Q: What does TPSSh give for Sn3Pb3S2Se4 [C2] (-0.5% biaxial strain in the (010) plane) (remark: doubtful: the run may have ended in a false, metastable or unconverged electronic or spin state)?
A: The calculated VBM–CBM gap is 0.19 eV.